Simulation summary

At the r2SCAN on r2SCAN+rVV10 geometries level, a surface O atom (bonded to 2 Hf, and to C of the adsorbate; 0.6 Å below the adsorbate-free surface's top heavy atom) beside intact adsorbed CoCp(CO)2 on hydroxylated m-HfO2(-111) with terminal and bridging OH coverages of 2.3 and 2.3 nm⁻² (coverage 0.76 per nm²) (remark: a bond of the surface opens) shows a Bader charge on O in the ground state of -1.28 e. At the HSE06 on r2SCAN geometries level, an O atom (bonded to 2 In and 1 Ga; 3.67 Å from the defect) at interstitial H (charge +1; as a hydroxyl; nearest metals Zn at 2.6 Å, Ga at 2.6 Å, Zn at 2.7 Å, In at 2.8 Å and In at 3.2 Å) in InGaZnO4 quenched into the amorphous state at 3 K ps⁻¹ (remark: such values missed their lab check; a learned potential made the glass; includes a lasting rearrangement of the glass) shows a ¹⁷O quadrupolar coupling constant C_Q of 4.44 MHz.